Computed values

Within PBEsol, a S-for-N substitution (S_N) in cubic BN (charge +1) is found to have a S-B bond length (4 nearest B atoms) of 1.78 Å and a S–B stretching force constant for the 4 nearest B neighbors of 17.6 eV/Å². Within PBEsol, a S-for-As substitution (S_As) in cubic BAs in F-43m (charge +1) is found to have a S-B bond length (4 nearest B atoms) of 2.01 Å and a S–B stretching force constant for the 4 nearest B neighbors of 3.7 eV/Å².